Computed values

Cu2O(100) with 5.6 bridging OH per nm² (a model of copper's native oxide), carrying the product of O-H* + RuCpEt(CO)2 → O-RuEt(CO)2* + CpH, reaction RuEt(CO)2* + H2 → RuH(CO)2* + C2H6, 1.43 nm² cell, gas at 10 Pa by transition-state theory on HSE06-D3(BJ)//r2SCAN+rVV10 (remark: not checked against measurements; a higher saddle may lie on the way; its electronic state is in doubt; the path was followed in a higher electronic state; the precursor's own reaction is doubtful) → log10 of the reverse rate constant in s⁻¹ at 250 °C 3.6
clean Cu(111), bis(ethylcyclopentadienyl)ruthenium adsorbed on a full inhibitor layer of thiophene (bound by thiophene → C4H3S* + ½ H2; 4.7 per nm²), less one molecule per cell,, 1.48 nm² cell, gas at 10 Pa by transition-state theory on rev-vdW-DF2//r2SCAN+rVV10 (remark: not checked against measurements; with estimated vibrations) → log₁₀ of the equilibrium fractional surface coverage of the undissociated molecule at 250 °C, reactions excluded -7.3
bare TiN(100), reaction Mo(MeCp)(CO)2(NO) → O* + C8H7MoNO2* (Mo(MeCp)(CO)2(NO) = dicarbonyl(methylcyclopentadienyl)(nitrosyl)molybdenum) at a full inhibitor layer of aniline (bound by aniline → C6H6N* + ½ H2; 4.5 per nm²), 1.78 nm² cell, gas at 10 Pa by transition-state theory on optB88-vdW//r2SCAN+rVV10 (remark: not checked against measurements; from a constrained structure, not a true saddle; its electronic state is in doubt; the final products' energy is unknown; with estimated vibrations) → lg(r_net / s⁻¹) per site, competing pathways excluded, T = 150 °C -39.3, lg(r_net / s⁻¹) per site, competing pathways excluded, T = 250 °C -32.5, lg(r_net / s⁻¹) per site, competing pathways excluded, T = 350 °C -27.8
chlorine-passivated Si0.5Ge0.5(100)-(2×1) surface with a single Cl on every dimer atom, reaction GeCl4 → GeCl3* + Cl* (opening one of the surface's Si-Ge bonds), 1.22 nm² cell by rev-vdW-DF2//r2SCAN+rVV10 (remark: r2SCAN+rVV10 missed its lab check on barriers; a lower path may exist; one random arrangement of the alloy) → surface reaction barrier starting from the adsorbed state 2.55 eV, TS energy relative to separated reactants 2.28 eV
amorphous HfO2 with 6.7×10¹⁴ OH/cm², reaction O-H* + HfCl4 → O-HfCl3* + HCl at a full inhibitor layer of isopropanol (bound by iPrOH + OH* → C3H7O* + H2O; 5.0 per nm²), 1.19 nm² cell, gas at 10 Pa by transition-state theory on HSE06-D3(BJ)//r2SCAN+rVV10 (remark: not checked against measurements; from a constrained structure, not a true saddle; one patch of a glass that a learned potential made; with estimated vibrations) → log10(k/s⁻¹) from the adsorbed state at 250 °C -10.6
clean Ir(111), tetrakis(dimethylamido)hafnium adsorbed on a full inhibitor layer of aniline (bound by aniline → aniline*; 1.3 per nm²), less one molecule per cell,, 1.59 nm² cell by transition-state theory on r2SCAN+rVV10 (remark: not checked against measurements; with estimated vibrations) → Arrhenius activation energy of molecular desorption at 250 °C 3.31 eV, log10 A (s⁻¹), molecular desorption, 250 °C 24.5, log10(k_des/s⁻¹) for molecular desorption at 150 °C -14.9, log10(k_des/s⁻¹) for molecular desorption at 250 °C -7.3, log10(k_des/s⁻¹) for molecular desorption at 350 °C -2.3
pair of bare Co(0001) and, as its reference, amorphous SiO2 with 4.1 OH/nm², initial uptake of tricarbonyl(1,3-cyclohexadiene)ruthenium with no inhibitor, precursor at 10 Pa by transition-state theory on optB88-vdW//r2SCAN+rVV10 (no better than guessing on published processes) (remark: r2SCAN+rVV10 missed its lab check on sticking probabilities; first steps on ideal surfaces, not a film's selectivity; one patch of a glass that a learned potential made; the limits are for a further step that takes 1 s or no time; the slab has a lower form; this approach missed its lab check on selectivity; uptake on Co(0001) may be too high; uptake on SiO2 may be too low) → lower bound on log10 of the ratio of uptake rates, Co(0001) to SiO2, at 150 °C 1.5, lower bound on log10 of the ratio of uptake rates, Co(0001) to SiO2, at 250 °C 2.3, lower bound on log10 of the ratio of uptake rates, Co(0001) to SiO2, at 350 °C 2.8, upper limit of log10 of the uptake rate on Co(0001) over that on SiO2 at 150 °C 10.0, upper limit of log10 of the uptake rate on Co(0001) over that on SiO2 at 250 °C 10.7, upper limit of log10 of the uptake rate on Co(0001) over that on SiO2 at 350 °C 9.7
pristine (110) surface of NiAl, reaction HfCl4 → HfCl3* + Cl* at a full inhibitor layer of butanethiol (bound by BuSH → C4H9S* + ½ H2; 6.5 per nm²), less one molecule per cell,, 0.92 nm² cell by r2SCAN+rVV10 (remark: the reference layer relaxed to a lower form) → Hf–Cl distance between the reacting atoms in the transition state 3.43 angstrom, Hf–Al distance between the reacting atoms in the transition state 3.30 angstrom, Cl–Al distance between the reacting atoms in the transition state 2.19 angstrom